First-principles data

DFT (r2SCAN) run on monoclinic Ba2In3Pt [Cm, #8] finished: ρ = 7.34 g cm⁻³, formation energy with respect to competing phases = 48 meV per atom, E_coh = 3.51 eV per atom, total DOS at the Fermi energy = 0.31 per eV per atom
DFT (r2SCAN) run on orthorhombic Ge5Ru3Y2 [Ibam, #72] finished: ρ = 8.00 g cm⁻³, formation energy with respect to competing phases = -37 meV per atom, E_coh = 5.33 eV per atom, total DOS at the Fermi energy = 0.15 per eV per atom
DFT (r2SCAN) run on orthorhombic Ag2Ba2Sn [Immm, #71] finished: ρ = 6.51 g cm⁻³, formation energy with respect to competing phases = 24 meV per atom, E_coh = 3.10 eV per atom, total DOS at the Fermi energy = 0.17 per eV per atom
DFT (r2SCAN) run on monoclinic BMnO3 [C2/c, #15] finished: ρ = 4.17 g cm⁻³, formation energy with respect to competing phases = 8 meV per atom, E_coh = 5.91 eV per atom
DFT (r2SCAN) run on tetragonal Bi2La4O [I4/mmm, #139] finished: ρ = 7.78 g cm⁻³, formation energy with respect to competing phases = 87 meV per atom, E_coh = 4.89 eV per atom, total DOS at the Fermi energy = 0.61 per eV per atom
DFT (PBEsol) run on trigonal GaO3Si [P-31m, #162] finished: ρ = 4.22 g cm⁻³, formation energy with respect to competing phases = 11 meV per atom
DFT (r2SCAN) run on wadeite (K2O9Si3Zr) finished: ρ = 3.10 g cm⁻³, formation energy with respect to competing phases = -9 meV per atom, E_coh = 6.19 eV per atom [experiment: density = 3.1 g/cm³ (wadeite)]
DFT (r2SCAN) run on Y4Zr3O12 [P-1] finished: ρ = 5.45 g cm⁻³, formation energy with respect to competing phases = 7 meV per atom, E_coh = 7.40 eV per atom
DFT (r2SCAN) run on hexagonal GaSnSr [P6_3/mmc, #194] finished: ρ = 5.38 g cm⁻³, formation energy with respect to competing phases = -15 meV per atom, E_coh = 3.27 eV per atom, total DOS at the Fermi energy = 0.17 per eV per atom
r2SCAN+rVV10 run on hexagonal Be3Ta2Zn [P6_3/mmc, #194] finished: ρ = 10.37 g cm⁻³, formation energy with respect to competing phases = 20 meV per atom, E_coh = 5.21 eV per atom, total DOS at the Fermi energy = 0.49 per eV per atom
DFT (r2SCAN) run on CsW2O6 [Fd-3m] finished: ρ = 7.19 g cm⁻³, formation energy with respect to competing phases = 28 meV per atom, E_coh = 6.09 eV per atom, total DOS at the Fermi energy = 0.49 per eV per atom
DFT (r2SCAN) run on Cu6ZnFe2Si3S12 [I-4] finished: ρ = 3.99 g cm⁻³, formation energy with respect to competing phases = -2 meV per atom, E_coh = 4.09 eV per atom
DFT (r2SCAN) run on Sc2RhIn [P4/mmm] finished: ρ = 6.52 g cm⁻³, formation energy with respect to competing phases = 30 meV per atom, E_coh = 4.76 eV per atom, total DOS at the Fermi energy = 0.62 per eV per atom
r2SCAN+rVV10 run on orthorhombic BaIn4Te7 [Pmn2_1, #31] finished: ρ = 5.55 g cm⁻³, formation energy with respect to competing phases = 45 meV per atom, E_coh = 3.22 eV per atom
r2SCAN+rVV10 run on CsSbS2 [P21/c] finished: ρ = 4.12 g cm⁻³, formation energy with respect to competing phases = -24 meV per atom, E_coh = 3.32 eV per atom
r2SCAN+rVV10 run on trigonal In2Te [P-3m1, #164] finished: ρ = 6.56 g cm⁻³, formation energy with respect to competing phases = 24 meV per atom, E_coh = 2.87 eV per atom, total DOS at the Fermi energy = 0.32 per eV per atom [experiment: In2Te (phase not stated): density = 6.47 g/cm³]
r2SCAN+rVV10 run on orthorhombic Ge2Sc5Te2 [Cmce, #64] finished: ρ = 5.32 g cm⁻³, formation energy with respect to competing phases = 25 meV per atom, E_coh = 4.92 eV per atom, total DOS at the Fermi energy = 0.70 per eV per atom
DFT (r2SCAN) run on rhombohedral Au2BaSr2 [R-3, #148] finished: ρ = 6.74 g cm⁻³, formation energy with respect to competing phases = 25 meV per atom, E_coh = 3.15 eV per atom, total DOS at the Fermi energy = 0.66 per eV per atom
DFT (r2SCAN) run on orthorhombic CdCsGdSe3 [Cmcm, #63] finished: ρ = 5.44 g cm⁻³, formation energy with respect to competing phases = -11 meV per atom, E_coh = 3.82 eV per atom [experiment: density = 5.621 g/cm³ (orthorhombic, 153 K, X-ray density)]
DFT (r2SCAN) run on A15 IrMo3 finished: ρ = 13.01 g cm⁻³, formation energy with respect to competing phases = 75 meV per atom, E_coh = 6.10 eV per atom, total DOS at the Fermi energy = 1.10 per eV per atom
r2SCAN+rVV10 run on tetragonal BiNa [P4/mmm, #123] finished: ρ = 6.97 g cm⁻³, formation energy with respect to competing phases = -51 meV per atom, E_coh = 2.23 eV per atom, total DOS at the Fermi energy = 0.32 per eV per atom [experiment: density = 6.65 g/cm³ (X-ray)]
DFT (r2SCAN) run on orthorhombic HfPbS3 [Pnma, #62] finished: ρ = 6.59 g cm⁻³, formation energy with respect to competing phases = -14 meV per atom, E_coh = 4.97 eV per atom [experiment: density = 6.84 g/cm³ (orthorhombic, X-ray density)]
DFT (r2SCAN) run on C40 titanium disilicide finished: ρ = 4.12 g cm⁻³, formation energy with respect to competing phases = 38 meV per atom, E_coh = 5.18 eV per atom, total DOS at the Fermi energy = 0.39 per eV per atom [experiment: TiSi2 (C54, Fddd): density = 4.126 g/cm³ (X-ray)]
DFT (r2SCAN) run on orthorhombic AlB4Sc3 [Pmmm, #47] finished: ρ = 3.50 g cm⁻³, formation energy with respect to competing phases = 36 meV per atom, E_coh = 5.80 eV per atom, total DOS at the Fermi energy = 0.26 per eV per atom
DFT (r2SCAN) run on trigonal Fe5Ge [P-3m1, #164] finished: ρ = 8.16 g cm⁻³, formation energy with respect to competing phases = 8 meV per atom, E_coh = 4.59 eV per atom, total DOS at the Fermi energy = 0.60 per eV per atom
r2SCAN+rVV10 run on tetragonal Cu2HgSe4Si [I-42m, #121] finished: ρ = 6.28 g cm⁻³, formation energy with respect to competing phases = -3 meV per atom, E_coh = 3.41 eV per atom [experiment: Cu2HgSe4Si (wurtz-stannite, Pmn21): density = 6.248 g/cm³ (300 K, X-ray)]
DFT (PBEsol) run on tetragonal Ni4P2Y [P4_2/mnm, #136] finished: ρ = 7.32 g cm⁻³, formation energy with respect to competing phases = -6 meV per atom, total DOS at the Fermi energy = 0.71 per eV per atom
DFT (r2SCAN) run on Sr2ZnIn3 [Cm] finished: ρ = 5.76 g cm⁻³, formation energy with respect to competing phases = 3 meV per atom, E_coh = 2.58 eV per atom, total DOS at the Fermi energy = 0.32 per eV per atom
DFT (r2SCAN) run on Mg2NbN3 [Cmc21] finished: ρ = 3.86 g cm⁻³, formation energy with respect to competing phases = 44 meV per atom, E_coh = 5.23 eV per atom
r2SCAN+rVV10 run on CaAgBi [P63mc] finished: ρ = 7.57 g cm⁻³, formation energy with respect to competing phases = -25 meV per atom, E_coh = 3.29 eV per atom
DFT (r2SCAN) run on cubic IrSbTe [P2_13, #198] finished: ρ = 10.94 g cm⁻³, formation energy with respect to competing phases = -89 meV per atom, E_coh = 4.46 eV per atom [experiment: density = 11.2 g/cm³ (pyrite type, 298 K, ordered, X-ray density)]
DFT (r2SCAN) run on HfPd5Ge [P4/mmm] finished: ρ = 11.61 g cm⁻³, formation energy with respect to competing phases = -13 meV per atom, E_coh = 5.13 eV per atom, total DOS at the Fermi energy = 0.20 per eV per atom